We ran LAK on r2SCAN geometries on an O atom (bonded to 2 In and 2 Ga at 1.91 to 2.31 Å) in amorphous 1:4:1 indium-gallium-zinc oxide (non-defective cell, melt-quench realization 4) (remark: such values missed their lab check; a learned potential made the glass) and found that its ¹⁷O C_Q is -2.06 MHz. We ran r2SCAN+rVV10 on the reaction Si-CH3 + H2S → Si-SH + CH4 of one molecule with one Si-CH3 bond in hydrogenated amorphous silicon carbide (SiC:H) with 42% H (modelled as Si40C44H60) (at one 1.86 Å bond picked as typical, with the attacked Si bonded to 4 C, and the leaving C to 3 H and 1 Si at angles of 107°, 113° and 114° to the bond) (remark: this method missed its lab check on reaction energies; the glass is a bond-switching model) and found that its reaction energy (relative to the gas-phase molecule and pristine glass, by-product in the gas phase, negative if exothermic) is -0.87 eV. When the Bi–vacancy pair (E center) (Bi_Si–V_Si) in diamond cubic silicon (charge +1, spin 1, about Cs symmetry, nucleus: Si with 3 Si at 2.34 to 2.37 Å and 1 Bi at 2.77 Å, 4.52 Å from the atom with the most spin) is calculated with HSE06 (remark: the ground state is unsure), the integrated spin magnetization in the atom's Voronoi volume is 0.026 electrons, the PAW-sphere s spin population of the atom is 0.001 electrons and the spin-up minus spin-down p occupation in the atom's PAW sphere is 0.009 electrons. When NiCl2 adsorbed on Al-terminated Ni2Al3(10-11) is calculated with rev-vdW-DF2, the nearest surface Al distance from adsorbate Ni is 2.36 Å, the nearest surface Al distance from adsorbate Cl is 2.31 Å and the d_max(Ni-Cl) within the adsorbate is 2.36 Å. We ran LC-ωPBE-D3(BJ)/SMD//B3LYP-D4 on Si-C bond rupture in the Si(OH)3-CH2F model cluster by HF(aq), representing a pristine or plasma-processed low-k film (associative alternative to the lowest reaction path identified, at 1 M etchant with 3 more explicit waters) (remark: this method missed its lab check) and found that its Gibbs energy of activation at 25 °C taken as the largest increase from the reactants or any preceding minimum is 157.9 kJ mol⁻¹. When the Al–As complex (Al_Si–As_Si) in α-quartz silica (M_tot = 1 μ_B at q = +1, M_tot = 0 μ_B at q = 0) is calculated with HISS (remark: such values missed their lab check), the Franck–Condon shift dFC in charge state +1, from the geometry of charge state 0 is 1.21 eV, the S (q = +1, from the q = 0 geometry) is 23, the effective phonon energy at charge +1, +1/0 configuration coordinate is 44 meV, the Franck–Condon shift dFC in charge state 0, from the geometry of charge state +1 is 1.76 eV, the S (q = 0, from the q = +1 geometry) is 28 and the effective phonon energy at charge 0, +1/0 configuration coordinate is 55 meV. When a single C atom on free-standing graphene with a six-atom, one-ring hole whose 6 edge atoms are each terminated by one H is calculated with HSE06-D3(BJ) on r2SCAN+rVV10 geometries (remark: barely checked against measurements; a lower site may be missing; a lower state that displaces an atom of the sheet isn't counted), the binding energy at the most stable site (relative to the free atom, positive if bound) is 3.55 eV and the energy relative to an adatom on the pristine sheet, at its deepest site is -2.58 eV. We ran r2SCAN+rVV10 on one Kr atom in Y2Si2O7 in the amorphous state (most favorable site in one cell, center to nearest glass atom 2.58 Å before insertion, shortest contact after insertion 2.79 Å for Kr–O) (remark: not checked against measurements; a learned potential made the glass) and found that its solution energy E_sol (gas-phase reference, negative = bound) is 0.57 eV and its E_sol(with ZPE) − E_sol(without ZPE) is 0.02 eV.